Task: estimate the PBEsol result for FeC4N6 (space group P42/mnm).
Answer: calculated density 2.136 g cm⁻³, average nearest-neighbor distance ⟨d$_{NN}$⟩ 1.261 angstrom, unit-cell parameter a 6.475 angstrom, c 6.969 angstrom and mean Fe-site bond distance (CN = 6) 1.913 angstrom

Task: estimate the r2SCAN+D3(BJ) result for Sb2PTe3 (space group Cm).
Answer: calculated density 6.043 g cm⁻³, average nearest-neighbor distance ⟨d$_{NN}$⟩ 2.776 angstrom, unit-cell parameter a 48.92 angstrom, b 4.146 angstrom, c 7.189 angstrom and conventional-cell β 97.71 degrees

Q: What does PBEsol give for Cd$_{2}$SiTe$_{4}$ (space group I-42m, no. 121)?
A: The calculated density is 5.436 g cm⁻³, the average nearest-neighbor distance ⟨d$_{NN}$⟩ is 2.609 angstrom, the unit-cell parameter a is 6.452 angstrom, the c is 11.20 angstrom and the mean Cd-site bond distance (CN = 4) is 2.816 angstrom.

Q: What does PBEsol give for Be$_{2}$Pb$_{3}$S$_{3}$Se$_{2}$ (space group Imm2, no. 44)?
A: The calculated density is 6.611 g cm⁻³, the average nearest-neighbor distance ⟨d$_{NN}$⟩ is 2.523 angstrom, the unit-cell parameter a is 3.688 angstrom, the b is 5.630 angstrom, the c is 21.62 angstrom and the mean Be-site bond distance (CN = 6) is 2.701 angstrom.

Q: What does r2SCAN give for Ti$_{3}$IrPt$_{2}$Si$_{3}$ (space group P3m1, no. 156)?
A: The calculated density is 8.765 g cm⁻³, the average nearest-neighbor distance ⟨d$_{NN}$⟩ is 2.512 angstrom, the unit-cell parameter a is 4.067 angstrom, the c is 10.72 angstrom and the mean Ir-site bond distance (CN = 8) is 2.582 angstrom.

Q: What does r2SCAN give for MgZnIn$_{4}$O$_{8}$ (space group Amm2, no. 38)?
A: The calculated density is 6.854 g cm⁻³, the average nearest-neighbor distance ⟨d$_{NN}$⟩ is 2.134 angstrom, the unit-cell parameter a is 10.33 angstrom, the b is 3.078 angstrom, the c is 10.32 angstrom and the mean In-site bond distance (CN = 6) is 2.187 angstrom.

Task: estimate the r2SCAN result for Ag$_{2}$Rh$_{5}$ (space group I4/mmm, no. 139).
Answer: calculated density 11.80 g cm⁻³, average nearest-neighbor distance ⟨d$_{NN}$⟩ 2.671 angstrom, unit-cell parameter a 2.720 angstrom, c 27.78 angstrom and average Rh-site bond length (first coordination sphere) 2.784 angstrom

Task: estimate the r2SCAN result for 3R-calcium digermanide (space group R-3m, no. 166).
Answer: calculated density 4.290 g cm⁻³, average nearest-neighbor distance ⟨d$_{NN}$⟩ 2.726 angstrom, unit-cell parameter a 3.974 angstrom, c 15.73 angstrom and mean Ge-site bond distance (CN = 7) 2.868 angstrom

Task: estimate the PBEsol result for V4NO (space group I41md).
Answer: calculated density 6.210 g cm⁻³, average nearest-neighbor distance ⟨d$_{NN}$⟩ 1.927 angstrom, unit-cell parameter a 6.684 angstrom, c 5.597 angstrom and mean V-site bond distance (CN = 3) 1.969 angstrom

Q: What does r2SCAN give for FeInO$_{4}$ (space group I4$_{1}$md, no. 109)?
A: The calculated density is 5.913 g cm⁻³, the average nearest-neighbor distance ⟨d$_{NN}$⟩ is 1.855 angstrom, the unit-cell parameter a is 6.517 angstrom, the c is 6.206 angstrom and the mean In-site bond distance (CN = 6) is 2.115 angstrom.

Task: estimate the r2SCAN result for barium magnesium tungstate (space group P4/mmm, no. 123) (P4/mmm ordering, 67% unlike pairs).
Answer: calculated density 7.079 g cm⁻³ and average nearest-neighbor distance ⟨d$_{NN}$⟩ 2.130 angstrom

Q: What does r2SCAN+D3(BJ) give for 1T-hafnium disulphide (space group P-3m1, no. 164)?
A: The calculated density is 6.055 g cm⁻³, the average nearest-neighbor distance ⟨d$_{NN}$⟩ is 2.534 angstrom, the unit-cell parameter a is 3.620 angstrom, the c is 5.864 angstrom and the mean Hf-site bond distance (CN = 6) is 2.534 angstrom.
When it is measured, the density is 6.03 g/cm³ (hexagonal, theoretical density) and a = 3.635 Å (CdI2 type).

Q: What does r2SCAN give for NaTi2O4 (space group Imm2)?
A: The calculated density is 3.617 g cm⁻³, the average nearest-neighbor distance ⟨d$_{NN}$⟩ is 1.947 angstrom, the unit-cell parameter a is 3.387 angstrom, the b is 4.066 angstrom, the c is 12.18 angstrom and the shortest Ti nearest-neighbor distance is 1.874 angstrom.

Q: What does PBEsol give for Li$_{2}$SnI$_{4}$ (space group P1, no. 1) (P1 ordering, 62% unlike pairs)?
A: The calculated density is 4.628 g cm⁻³, the average nearest-neighbor distance ⟨d$_{NN}$⟩ is 2.918 angstrom, the unit-cell parameter a is 8.222 angstrom, the b is 8.364 angstrom and the c is 8.688 angstrom.

Task: estimate the r2SCAN result for Zr$_{2}$PtPd$_{3}$Si$_{4}$ (space group P-4m2, no. 115).
Answer: calculated density 8.385 g cm⁻³, average nearest-neighbor distance ⟨d$_{NN}$⟩ 2.494 angstrom, unit-cell parameter a 3.891 angstrom, c 10.58 angstrom and average Pd-site bond length (first coordination sphere) 2.426 angstrom

Task: estimate the HSE06 result for CsLiCdSe$_{2}$ (space group P2/c, no. 13).
Answer: calculated density 4.657 g cm⁻³ and average nearest-neighbor distance ⟨d$_{NN}$⟩ 2.886 angstrom